Calculations on C<sub>16</sub>H<sub>20</sub>Mo<sub>6</sub>N<sub>6</sub>NiO<sub>22</sub> [#2] with r2SCAN+rVV10 yield an effective mass of holes within the layers of 44 m_0, a valence-band density-of-states effective mass of 6.7 m_0, a valence-band effective DOS at 300 K of 4.3e+20 cm^-3, an energy offset ΔE to the next same-spin valence band of 0.09 eV and an E<sub>VBM</sub> − E<sub>VBM</sub>(opposite spin) of 0.06 eV. With r2SCAN+U, we obtain for SrCr3O(PO4)3 [P21/m] a P–O nearest-neighbor distance of 1.51 Å, a Cr–O nearest-neighbor distance of 1.88 Å and a Sr–O nearest-neighbor distance of 2.48 Å. Calculations on In1 Mg1 Pd1 Zn1 [#47] with DFT-r2SCAN yield a color coordinate L* of 87, an a* (CIELAB colour) of 3, a CIELAB yellow-blue coordinate b* of 3 and a chroma in the CIE L*a*b* colour space of 5. With r2SCAN+U+rVV10 shifted to the HSE06 gap, we obtain for Al1 Cl5 Mn1 [#15] an E<sub>onset</sub> (direct absorption, α = 1/μm) of 5.41 eV, a calculated E<sub>onset</sub> − E<sub>g</sub> of 0.20 eV, an E<sub>onset</sub> (direct absorption, α = 10/μm) of 5.54 eV, a linear absorption coefficient (direct transitions, 589 nm) of 0.00 per μm and an ideal solar cell efficiency for a 0.5 μm thick absorber with direct absorption only of 0.0 %. With DFT-r2SCAN, we obtain for Mg2 Si1 Sr1 [#129] a real part of the dielectric constant at a wavelength of 633 nm of 13 and a dielectric loss factor ε″ at 633 nm wavelength of 25. With DFT-r2SCAN, we obtain for recoil-free γ-ray resonance absorption by iridium-193 in Cu3 Ir1 Ni4 [#13] an iridium isomer shift referenced to metallic iridium of 0.79 mm/s. With DFT-r2SCAN, we obtain for recoil-free γ-ray resonance absorption by tin-119 in Ga3 In12 Sn1 [#47] an isomer shift (IS) at the Sn site relative to CaSnO<sub>3</sub> or SnO<sub>2</sub> of 2.83 mm/s, a quadrupole splitting ΔE<sub>Q</sub> of Sn of -0.19 mm/s, a Sn-site V<sub>zz</sub> of 2.20 ×10²¹ V/m² and an EFG asymmetry parameter η at the Sn site of 0.54. Calculations on Ba2MgSeO6 [Fm-3m] with DFT-r2SCAN yield an electron effective mass m* of 0.35 m_0. With DFT-r2SCAN, we obtain for Cu6AuZn2 [C2/m] a mean imaginary dielectric constant ε₂ due to interband transitions at wavelengths of 800 to 2500 nm of 12. Calculations on Sr3Zn2Ga [P4/mmm] with DFT-r2SCAN yield a real part of the dielectric constant at a wavelength of 633 nm of -8.3 and a dielectric loss factor ε″ at 633 nm wavelength of 12. With DFT-r2SCAN, we obtain for C1 Mn2 Si2 Zr2 [#12] a net magnetic moment μ of 0.00 μB/atom. Calculations on Co1 Cu1 S4 [#10] with DFT-r2SCAN yield a N(E<sub>F</sub>) of 0.40 per eV per atom. With DFT-r2SCAN, we obtain for Ba1 Cu2 Ga3 [#63] a worst-axis resistivity scaling figure of merit ρ<sub>0</sub> × λ of 66.1 ×10⁻¹⁶ Ω m². With DFT-r2SCAN, we obtain for La1 Mg1 Y14 [#38] a La-site V<sub>zz</sub> of -5.56 ×10²¹ V/m², an EFG asymmetry parameter η at the La site of 0.50, a La quadrupolar coupling magnitude of 27.7 MHz, a highest La NQR frequency of 5.78 MHz, a Mg-site V<sub>zz</sub> of -0.41 ×10²¹ V/m² and an EFG asymmetry parameter η at the Mg site of 0.50. Calculations on LiTlF4 [I41/a] with r2SCAN shifted to the HSE06 gap yield a refractive index at 589 nm (E ⊥ c) of 1.63 and a RI at 589 nm (along c) of 1.67. With DFT-r2SCAN, we obtain for Cu2 H8 Ra3 [#166] an electron effective mass m* of 0.56 m_0.